1. aqueous half-reaction [Cu(C2H3N3)2(H2O)3]²⁺ + e⁻ ⇌ [Cu(C2H3N3)2]⁺ + 3 H2O, ligand, in any protonation state: 1,2,4-triazole: r2SCAN-D4/SMD//B3LYP-D4 with no outer waters and a literature proton hydration energy (remark: the same calculation in ωB97M-V/SMD missed its lab check; the method's mean absolute error on like measurements is 0.26 V) standard reduction potential E° versus the standard hydrogen electrode 0.60 V
2. the aqueous half-reaction [SnF2(OH)2(H2O)2] + 2 H⁺ + 2 e⁻ ⇌ [SnF2(H2O)] + 3 H2O: PBE0-D3(BJ)/SMD//B3LYP-D4 with 12 explicit outer waters (remark: the method's mean absolute error on like measurements is 0.19 V) standard reduction potential E° versus the standard hydrogen electrode 0.28 V
3. the aqueous half-reaction [Pd(OH)5(H2O)]⁻ + 2 H⁺ + 2 e⁻ ⇌ [Pd(OH)3(H2O)]⁻ + 2 H2O: DLPNO-CCSD(T)/CBS//B3LYP-D4 plus ωB97M-V/SMD solvation with no outer waters (remark: the same calculation in ωB97M-V/SMD missed its lab check; the method's mean absolute error on like measurements is 0.29 V) standard reduction potential E° versus the standard hydrogen electrode 1.46 V
4. the aqueous half-reaction [CrO2Cl2(H2O)2] + 3 H⁺ + 3 e⁻ ⇌ [CrCl2(OH)(H2O)3]: ωB97M-V/SMD//B3LYP-D4 with no outer waters (remark: this method missed its lab check; the method's mean absolute error on like measurements is 0.49 V) standard reduction potential E° versus the standard hydrogen electrode 1.79 V
5. aqueous half-reaction [Ru(C6H5N3)(H2O)5]³⁺ + e⁻ ⇌ [Ru(C6H5N3)(H2O)5]²⁺, ligand, in any protonation state: benzotriazole: r2SCAN-D4/SMD//B3LYP-D4 with no outer waters and a literature proton hydration energy (remark: the same calculation in ωB97M-V/SMD missed its lab check; the method's mean absolute error on like measurements is 0.26 V) standard reduction potential E° versus the standard hydrogen electrode 0.69 V
6. aqueous half-reaction [MoO(OH)(H2O)4]²⁺ + H⁺ + e⁻ ⇌ [MoO(H2O)5]²⁺: r2SCAN-D4/SMD//B3LYP-D4 with 12 explicit outer waters (remark: the method's mean absolute error on like measurements is 0.30 V; a structure keeps a stray imaginary mode) standard reduction potential E° versus the standard hydrogen electrode -0.58 V
7. aqueous half-reaction [MoOF3(OH)(H2O)] + H⁺ + e⁻ ⇌ [MoOF3(H2O)2]: PBE0-D3(BJ)/SMD//B3LYP-D4 with 12 explicit outer waters (remark: the method's mean absolute error on like measurements is 0.19 V; a species often fell apart among outer waters) standard reduction potential E° versus the standard hydrogen electrode 1.02 V
8. aqueous half-reaction [Cu(C3H4N2)2(H2O)4]²⁺ + e⁻ ⇌ [Cu(C3H4N2)2]⁺ + 4 H2O, ligand, in any protonation state: imidazole: LC-ωPBE-D3(BJ)/SMD//B3LYP-D4 with no outer waters and a literature proton hydration energy (remark: the same calculation in ωB97M-V/SMD missed its lab check; the method's mean absolute error on like measurements is 0.44 V) standard reduction potential E° versus the standard hydrogen electrode 1.02 V
9. aqueous half-reaction [Fe(NH3)2(H2O)4]³⁺ + e⁻ ⇌ [Fe(NH3)2(H2O)4]²⁺: ωB97M-V/SMD//B3LYP-D4 with no outer waters and a literature proton hydration energy (remark: this method missed its lab check; the method's mean absolute error on like measurements is 0.49 V) standard reduction potential E° versus the standard hydrogen electrode 1.66 V
10. aqueous half-reaction [SnF2(OH)4]²⁻ + 2 H⁺ + 2 e⁻ ⇌ [SnF2(OH)2]²⁻ + 2 H2O: r2SCAN-D4/SMD//B3LYP-D4 with no outer waters (remark: the same calculation in ωB97M-V/SMD missed its lab check; the method's mean absolute error on like measurements is 0.26 V) standard reduction potential E° versus the standard hydrogen electrode -0.18 V
11. aqueous half-reaction [CoCl4(H2O)2]⁻ + e⁻ ⇌ [CoCl4]²⁻ + 2 H2O: PBE0-D3(BJ)/SMD//B3LYP-D4 with 12 explicit outer waters (remark: the method's mean absolute error on like measurements is 0.19 V; a closed shell was kept, though an open one is lower) standard reduction potential E° versus the standard hydrogen electrode 2.19 V
12. aqueous half-reaction [RuOF4(H2O)] + 2 H⁺ + 2 e⁻ ⇌ [RuF4(H2O)2]: PBE0-D3(BJ)/SMD//B3LYP-D4 with 12 explicit outer waters (remark: the method's mean absolute error on like measurements is 0.19 V; spin-contaminated) standard reduction potential E° versus the standard hydrogen electrode 1.92 V
13. aqueous half-reaction [Cu(NH3)(H2O)4]²⁺ + e⁻ ⇌ [Cu(NH3)(H2O)2]⁺ + 2 H2O: ωB97M-V/SMD//B3LYP-D4 with no outer waters and a literature proton hydration energy (remark: this method missed its lab check; the method's mean absolute error on like measurements is 0.49 V) standard reduction potential E° versus the standard hydrogen electrode 0.84 V
14. the aqueous half-reaction [CrCl(H2O)5]²⁺ + e⁻ ⇌ [CrCl(H2O)4]⁺ + H2O: r2SCAN-D4/SMD//B3LYP-D4 with no outer waters and a literature proton hydration energy (remark: the same calculation in ωB97M-V/SMD missed its lab check; the method's mean absolute error on like measurements is 0.26 V) standard reduction potential E° versus the standard hydrogen electrode -0.24 V
15. aqueous half-reaction [RuO2F(OH)2]⁻ + H2O + 2 H⁺ + 2 e⁻ ⇌ [RuF(OH)4(H2O)]⁻: r2SCAN-D4/SMD//B3LYP-D4 with no outer waters (remark: the same calculation in ωB97M-V/SMD missed its lab check; the method's mean absolute error on like measurements is 0.26 V; a closed shell was kept, though an open one is lower) standard reduction potential E° versus the standard hydrogen electrode 0.64 V
16. single-electron reduction of the [VOF<sub>2</sub>(H<sub>2</sub>O)<sub>3</sub>]⁺ cation to its neutral form in water: PBE0-D3(BJ)/SMD//B3LYP-D4 with 12 explicit outer waters (remark: the method's mean absolute error on like measurements is 0.19 V) standard reduction potential E° versus the standard hydrogen electrode 1.23 V